First-principles data

crystal; space group; system; theory; remark; result
hexagonal MoC (molybdenum carbide); P-6m2; Ir substitutional on C, chemical-potential range limited by precipitation of the pure elements or by vacancies forming spontaneously, without other compounds as competing phases; r²SCAN; "not checked against measurements; may not be converged with the cell's size"; "solution energy of Ir under Mo-rich conditions, relative to bulk Ir 6.37 eV; solution energy of Ir under C-rich conditions, relative to bulk Ir 6.80 eV"
interstitially incorporated Hf in amorphous TiSi; -; optimized from starting points in the largest free-volume pockets, avg. over sites; r²SCAN; "not checked against measurements; a learned potential made the glass"; heat of solution relative to bulk Hf -0.24 eV
Ta4N5; I4/m; Sb on N's site, the lowest of the inequivalent sites, rich limits set by the pure elements or spontaneous vacancies, ignoring other compounds; optB86b-vdW on r2SCAN geometries; not checked against measurements; "solution energy of Sb under Ta-rich conditions, relative to bulk Sb 5.32 eV; solution energy of Sb under N-rich conditions, relative to bulk Sb 7.36 eV"
Ti2AlN; P63/mmc; K on Al's site; optB86b-vdW on r2SCAN geometries; not checked against measurements; solution energy of K relative to bulk K and bulk Al 5.14 eV
bond-switch-generated a-SiO2 of normal density; -; one HCl molecule, lowest-energy site in one cell, centered 2.74 Å from the nearest atom of the pristine glass, shortest contact H–O 1.74 Å; r2SCAN on r2SCAN+rVV10 geometries; "not checked against measurements; the glass is a bond-switching model"; solution energy (relative to the free gas, negative if bound) -0.11 eV
Mo3Si; Pm-3n; interstitial Fe; r²SCAN; not checked against measurements; dissolution energy of Fe, referenced to bulk Fe 5.28 eV
HfB2; P6/mmm; V on Hf's site, rich limits set by the pure elements or spontaneous vacancies, ignoring other compounds; optB86b-vdW on r2SCAN geometries; "not checked against measurements; may not be converged with the cell's size"; "solution energy of V under Hf-rich conditions, relative to bulk V 1.68 eV; solution energy of V under B-rich conditions, relative to bulk V -1.44 eV"
amorphous GeS2; -; one HCl molecule, at one cell's lowest site, centred 3.18 Å from the nearest atom of the undisturbed glass, closest contact H to S 2.30 Å; PBE0-D3(BJ) on r2SCAN+rVV10 geometries; "not checked against measurements; a learned potential made the glass; for the intact gas, which may also react with the glass"; solution energy (relative to the free gas, negative if bound) -0.45 eV